transition-state theory on r²SCAN+rVV10 run on amorphous sp²-bonded BN, one HF molecule, at one cell's bottleneck, in a ring of 9 B and 9 N atoms, centred 2.15 Å from the nearest atom of the undisturbed glass, closest contact H to N 1.45 Å (remark: not checked against measurements; the glass is a bond-switching model; may hold only below about 10^2 Pa; for the intact gas, which may also react with the glass; uncertain by an order of magnitude or more; a real film may be far more permeable) finished: log10 permeability coefficient (mol m⁻¹ s⁻¹ Pa⁻¹) for that cell at 25 °C, dilute gas = -16.9
transition-state theory on r²SCAN on r²SCAN+rVV10 geometries run on amorphous SiO2, one triplet O2 molecule (remark: not checked against measurements; a learned potential made the glass; the search can miss sites where the gas takes an electron or reacts; uncertain by an order of magnitude or more) finished: log10 permeability in mol/(m s Pa) at 25 °C (dilute-gas limit, median of 5 cells) = -28.2, log10 permeability in mol/(m s Pa) at 200 °C (dilute-gas limit, median of 5 cells) = -23.5, log10 permeability in mol/(m s Pa) at 400 °C (dilute-gas limit, median of 5 cells) = -21.0, log10 permeability in mol/(m s Pa) at 900 °C (dilute-gas limit, median of 5 cells) = -18.4